DFT results

* CH3CH2OH* → CH3CHOH* + H* on Mo(110) precovered with 3.6 PF3/nm², 1.12 nm² cell: RPBE//rev-vdW-DF2 activation energy (Ea) relative to the adsorbed reactant state 1.05 eV, ETS − E(separately adsorbed products) 0.77 eV, ΔETS relative to the clean surface (gas-phase reference for both) -0.07 eV
* gaseous Y(NH2)(NMe2)2⁺, doublet, cation of: amidobis(dimethylamido)yttrium: ωB97X-D3(BJ) Hirshfeld charge on Y 0.97 e, Hirshfeld charge on the NH2 ligand -0.22 e, lowest Hirshfeld charge on a single dimethylamido ligand -0.10 e, most positive Hirshfeld fragment charge of a dimethylamido (NMe2) ligand 0.35 e, spin population (Hirshfeld) of the yttrium atom 0.01, Hirshfeld spin population of the amido group 0.00